1. NpS (Fm-3m), (110) surface, 9.6 Å film: HISS calculated band gap 0.0 eV
2. CaPtAl2 (R3m), (11-20) surface, 6.5 Å film: DFT-PBEsol surface energy 1.2 J/m²
3. Zr₂Pt₂AlBi (I-42d), (110) surface, film 4.5 angstroms in thickness: HISS+SOC ionization potential 3.9 eV
4. Fe₃Pt₄Ni₂ (C2/m), (100) surface, film 3.9 angstroms in thickness: MACE-MPA-0 (machine-learned potential) surface energy 2.1 J/m²
5. NbMoAl₂ (P4mm): HISS elastic Debye temperature 426.5 K
6. Co₂Ni₂Cu, thin film exposing the (10-10) face, ca. 8 Å thick, in the ordered crystal's own setting, outermost Ni sites occupied by Pt: DFT-PBEsol mean distance to the nearest neighbour 2.391 Å, height between the outermost atoms 8.011 Å, distance from a replaced site to the nearest atom of the rest of the film 2.494 Å
7. Ni₂PdSi₄ (Cm): MACE-MPA-0 (machine-learned potential) shear modulus (Hill average) 45.41 GPa, Young's modulus (Hill average) 122.8 GPa, highest zone-centre vibration of the computed cell 374.9 cm⁻¹, energy of mixing from Pd3Si4 and Ni3Si4 in the C2/m structure 41.68 meV/atom, Poisson's ratio (Hill average) 0.352, longitudinal speed of sound in a polycrystal 5.903 km/s
8. Ta₃W₂Mo₂ (P-1), (001) surface, film 11.9 angstroms in thickness: DFT-HSE06 (remark: doubtful: it includes the strain energy of another functional's geometry) surface energy 3.6 J/m²
9. rocksalt scandium monosulphide (Fm-3m), Ba atom occupying a Sc lattice site, substitution level 1/16: DFT-PBEsol lattice constant a 5.228 Å, mean distance from the doped site to its 6 nearest neighbours 2.794 Å, change in volume per atom 4.774 %
10. Ga3NPSb (Imm2): r2SCAN-L density of states within about 0.2 eV of the Fermi level 0.188 states/eV per atom
11. ordered Cd₀.₈Zn₀.₂Te (I-4), (100) surface, film 15.2 angstroms in thickness: N12-SX calculated smallest direct gap 1.722 eV [measured: Cd0.8Zn0.2Te (alloy, F-43m): optical gap = 1.57 eV (300 K, transmission cut-on energy, optical transmission)]
12. ZrV₄Mo (F-43m): DFT-r2SCAN density of states within about 0.4 eV of the Fermi level 1.281 states/eV per atom